* Co3Ge (cobalt germanide) (I4/mmm): DFT (LDA) computed bandgap 0.00 eV